{"formula": "SiSn", "sg": "Pmm2", "xc": "r2SCAN+rVV10", "calculated band-gap energy [eV]": 0.52}
{"formula": "ZrMoW2N2", "sg": "Amm2", "xc": "optB86b-vdW", "atomic volume [Å³ per atom]": 13.2}
{"formula": "ordered LiBa0.5Sr0.5Sb", "sg": "P-4m2", "xc": "LDA", "atomic volume [Å³ per atom]": 33.7}
{"formula": "Sc2Rh6B", "sg": "Fm-3m", "xc": "LDA", "atomic volume [Å³ per atom]": 13.5}